Simulation summary

crystal	system	functional	remark	result
I-adsorbed NiAl(110) (θ = 8.7 I/nm², initially adsorbate-free surface)	reaction 1/2 I2(g) → I(surface), cell area 0.92 nm²	RPBE//r2SCAN+rVV10	r2SCAN+rVV10 missed its lab check; a rebuilt layer, which a real surface needn't reach	integral reaction energy at this coverage, averaged from zero coverage -0.77 eV; mean energy change of the reaction on going from 4.3 nm⁻² to this coverage -0.44 eV
initially clean Cu(110) after adsorption of 1.4 H atoms per nm²	reaction H(g) → H(surface), cell area 0.72 nm²	r2SCAN+rVV10	this method missed its lab check	integral reaction energy at this coverage, averaged from zero coverage -2.63 eV
a-HfO2, initial OH density 6.7 nm⁻², OH → F exchange 1.7 nm⁻²	reaction OH(surface) + HF(g) → F(surface) + H2O(g), cell area 1.20 nm²	HSE06//r2SCAN+rVV10	not checked against measurements; one patch of a glass that a learned potential made	integral reaction energy at this coverage, averaged from zero coverage -0.65 eV; mean energy change of the reaction on going from 0.8 nm⁻² to this coverage -0.54 eV
hydroxylated β-Ga2O3(010) surface (5.8 terminal OH nm⁻², 5.8 bridging OH nm⁻²) after substitution of F for 2.9 OH nm⁻²	reaction OH(surface) + 1/2 F2(g) → F(surface) + 1/2 O2(g) + 1/2 H2(g), cell area 1.37 nm²	HSE06//r2SCAN+rVV10	not checked against measurements	integral reaction energy at this coverage, averaged from zero coverage -0.73 eV
F-adsorbed RuAl(110) (θ = 1.0 F/nm², initially adsorbate-free surface)	reaction F(g) → F(surface), cell area 1.00 nm²	r2SCAN+rVV10	this method missed its lab check; r2SCAN+rVV10's magnetism here may be an artefact	integral reaction energy at this coverage, averaged from zero coverage -4.63 eV
F-adsorbed InP(110) (θ = 2.7 F/nm², initially adsorbate-free surface)	reaction HF(g) → F(surface) + 1/2 H2(g), cell area 1.47 nm²	r2SCAN+rVV10	this method missed its lab check on metals; a rebuilt layer, which a real surface needn't reach	integral reaction energy at this coverage, averaged from zero coverage -0.64 eV
(10-10) face of wurtzite-phase ZnO, initially adsorbate-free, following hydrogen uptake of 17.9 atoms/nm²	reaction 1/2 H2(g) → H(surface), cell area 1.34 nm²	rev-vdW-DF2//r2SCAN+rVV10	not checked against measurements; a rebuilt layer, which a real surface needn't reach	integral reaction energy at this coverage, averaged from zero coverage -0.14 eV; mean energy change of the reaction on going from 11.9 nm⁻² to this coverage 0.08 eV
H-terminated Si(111) surface, one H atop each top Si atom, after I substitution of 0.9 H nm⁻²	reaction H(surface) + HI(g) → I(surface) + H2(g), cell area 1.15 nm²	rev-vdW-DF2//r2SCAN+rVV10	r2SCAN+rVV10 missed its lab check on metals	integral reaction energy at this coverage, averaged from zero coverage -1.00 eV
surface obtained from clean α-Al2O3(0001) by exchanging 5.1 O/nm² for 2 Br apiece	reaction O(surface) + 2 HBr(g) → 2 Br(surface) + H2O(g), cell area 1.37 nm²	RPBE//r2SCAN+rVV10	not checked against measurements; a rebuilt layer, which a real surface needn't reach	integral reaction energy at this coverage, averaged from zero coverage -0.53 eV; mean energy change of the reaction on going from 2.9 nm⁻² to this coverage 0.83 eV
F-adsorbed AlN(10-10) (θ = 19.4 F/nm², initially adsorbate-free surface)	reaction HF(g) → F(surface) + 1/2 H2(g), cell area 0.93 nm²	RPBE//r2SCAN+rVV10	not checked against measurements; a rebuilt layer, which a real surface needn't reach	integral reaction energy at this coverage, averaged from zero coverage -0.72 eV
pristine a-InGaZnO4 after substitution of S for 3.4 O/nm²	reaction O(surface) + 1/2 S2(g) → S(surface) + 1/2 O2(g), cell area 1.16 nm²	r2SCAN+rVV10	not checked against measurements; one patch of a glass that a learned potential made	integral reaction energy at this coverage, averaged from zero coverage 0.45 eV
initially clean Ru(0001) after adsorption of 15.9 O atoms per nm²	reaction O(g) → O(surface), cell area 0.76 nm²	rev-vdW-DF2//r2SCAN+rVV10	r2SCAN+rVV10 missed its lab check	integral reaction energy at this coverage, averaged from zero coverage -5.40 eV
initially bare diamond(100), with symmetric dimers (2×1), after adsorbing 19.8 H per nm²	reaction H(g) → H(surface), 1.01 nm² cell	r2SCAN+rVV10	this method missed its lab check on metals; a rebuilt layer, which a real surface needn't reach; r2SCAN+rVV10's magnetism here may be an artefact	integral reaction energy at this coverage, averaged from zero coverage -3.92 eV
initially bare rutile-phase TiO2(110) with O replaced by F (2 F per O) at an areal density of 2.6 O nm⁻²	reaction O(surface) + 2 HF(g) → 2 F(surface) + H2O(g), cell area 1.15 nm²	rev-vdW-DF2//r2SCAN+rVV10	not checked against measurements; sensitive to the slab's thickness	integral reaction energy at this coverage, averaged from zero coverage -1.61 eV; mean energy change of the reaction on going from 1.7 nm⁻² to this coverage -1.35 eV
NiSi(010) (Pnma, b < a and b < c) with 28.3 H atoms per nm² adsorbed on the clean surface	reaction H(g) → H(surface), cell area 1.13 nm²	r2SCAN+rVV10	not checked against measurements; a rebuilt layer, which a real surface needn't reach; the starting surface has a lower form	integral reaction energy at this coverage, averaged from zero coverage -2.49 eV
initially clean Al(110) after adsorption of 4.4 N atoms per nm²	reaction 1/2 N2(g) → N(surface), cell area 0.90 nm²	r2SCAN+rVV10	this method missed its lab check; a rebuilt layer, which a real surface needn't reach	integral reaction energy at this coverage, averaged from zero coverage -1.75 eV; mean energy change of the reaction on going from 2.2 nm⁻² to this coverage -1.93 eV
TiN(111), with a full layer of O in the places of the next N, after adsorbing 6.5 F per nm²	reaction HF(g) → F(surface) + 1/2 H2(g), cell area 0.93 nm²	RPBE//r2SCAN+rVV10	not checked against measurements; a rebuilt layer, which a real surface needn't reach	integral reaction energy at this coverage, averaged from zero coverage -0.75 eV
initially clean Mo(100) after adsorption of 1.3 N atoms per nm²	reaction N(g) → N(surface), cell area 0.79 nm²	RPBE//r2SCAN+rVV10	r2SCAN+rVV10 missed its lab check; r2SCAN+rVV10's magnetism here may be an artefact	integral reaction energy at this coverage, averaged from zero coverage -6.96 eV
H-capped Si0.5Ge0.5(100)-(2×1) (one H per dimer atom) after uptake of 1.6 HF per nm²	reaction HF(g) → HF(surface, split or whole), cell area 1.23 nm²	r2SCAN+rVV10	this method missed its lab check on metals; a rebuilt layer, which a real surface needn't reach; one random arrangement of the alloy	integral reaction energy at this coverage, averaged from zero coverage -1.35 eV; mean energy change of the reaction on going from 0.8 nm⁻² to this coverage -1.49 eV
initially clean Ni(111) after adsorption of 14.4 S atoms per nm²	reaction S(g) → S(surface), cell area 0.62 nm²	RPBE//r2SCAN+rVV10	r2SCAN+rVV10 missed its lab check; a rebuilt layer, which a real surface needn't reach; its electronic state is in doubt	integral reaction energy at this coverage, averaged from zero coverage -3.75 eV
hydroxylated bixbyite In2O3(111), with 3.4 bridging OH per nm², after replacing 2.3 OH per nm² by Br	reaction OH(surface) + 1/2 Br2(g) → Br(surface) + 1/2 O2(g) + 1/2 H2(g), 1.78 nm² cell	HSE06//r2SCAN+rVV10	not checked against measurements	integral reaction energy at this coverage, averaged from zero coverage 1.00 eV
germanium (100) surface, initially bare with p(2×2) buckled dimers, with 0.8 × 10¹⁴ O atoms/cm² adsorbed	reaction 1/2 O2(g) → O(surface), cell area 1.28 nm²	RPBE//r2SCAN+rVV10	r2SCAN+rVV10 missed its lab check on metals; a rebuilt layer, which a real surface needn't reach	integral reaction energy at this coverage, averaged from zero coverage -2.07 eV
initially bare MgO(100), after replacing 5.7 O per nm² by 2 Cl each	reaction O(surface) + Cl2(g) → 2 Cl(surface) + 1/2 O2(g), cell area 1.41 nm²	RPBE//r2SCAN+rVV10	not checked against measurements; a rebuilt layer, which a real surface needn't reach	integral reaction energy at this coverage, averaged from zero coverage -0.07 eV
rearranged form of amorphous Si3N4 with F and NH, after replacing 3.4 N per nm² by 3 F each	reaction N(surface) + 3 HF(g) → 3 F(surface) + NH3(g), cell area 1.16 nm²	RPBE//r2SCAN+rVV10	not checked against measurements; a rebuilt layer, which a real surface needn't reach; its edge-sharing tetrahedra may be unusually reactive; one patch of a glass that a learned potential made	integral reaction energy at this coverage, averaged from zero coverage -3.30 eV; mean energy change of the reaction on going from 2.6 nm⁻² to this coverage -2.89 eV